First-principles data

[DFT (PBE)] Hg2PI (R3m): D(E) averaged from about 0.4 eV below to about 0.4 eV above E_F = 0.079 states/eV per atom
[DFT (r2SCAN)] Ni3PtSi4 (#146), Ge incorporated on the Si sublattice (next to 6 Ni, 1 Pt and 6 Si), x_Ge = 25%: D(E) averaged from about 0.4 eV below to about 0.4 eV above E_F = 0.354 states/eV per atom
[LDA+SOC] In6PSb5 (P-3m1): D(E) averaged from about 0.4 eV below to about 0.4 eV above E_F = 0.531 states/eV per atom
[DFT (r2SCAN)] Al6CuPt2 (#164), Ge incorporated on the Al sublattice (next to 6 Al and 4 Pt), x_Ge = 4.17%: D(E) averaged from about 0.4 eV below to about 0.4 eV above E_F = 0.315 states/eV per atom
[DFT (PBE)] D0c AlPt3, Cd incorporated on the Al sublattice, substitution level 1/8 (remark: doubtful: the average over energy may be far from the value at the Fermi level itself, and can even change the other way): D(E) averaged from about 0.4 eV below to about 0.4 eV above E_F = 0.595 states/eV per atom
[DFT (PBE)] Ta3Nb3CN2 (P3): D(E) averaged from about 0.4 eV below to about 0.4 eV above E_F = 0.335 states/eV per atom
[DFT (PBE)] MnFe6Co (P4/mmm), Cu substituting for Co, 1 in 4: D(E) averaged from about 0.4 eV below to about 0.4 eV above E_F = 0.969 states/eV per atom, electron spin polarization in an energy window around E_F = 19.69 %, M_tot per cell = 62.11 Bohr magnetons, max. atomic spin moment m_s = 2.384 Bohr magnetons
[MS2] Ga13C2 (#166), neutral interstitial H atom, calculated in a cell of 30 atoms: D(E) averaged from about 0.4 eV below to about 0.4 eV above E_F = 0.203 states/eV per atom
[DFT (LDA)] Co4Zr6GeSi5 (#8), vanadium incorporated on the Zr sublattice (site 5 of 6), x_V = 8.33%: D(E) averaged from about 0.4 eV below to about 0.4 eV above E_F = 0.749 states/eV per atom
[DFT (r2SCAN)] SnSi2Ge3 (#156), Bi incorporated on the Sn sublattice, substitution level 1/4: D(E) averaged from about 0.4 eV below to about 0.4 eV above E_F = 0.153 states/eV per atom
[DFT (LDA)] AlB2-type YB2, C incorporated on the B sublattice, -1% biaxial strain in the (0001) plane, 1/16 doping: D(E) averaged from about 0.4 eV below to about 0.4 eV above E_F = 0.329 states/eV per atom
[DFT (LDA)] Ti4Hf2C3N3 (#8): D(E) averaged from about 0.4 eV below to about 0.4 eV above E_F = 0.310 states/eV per atom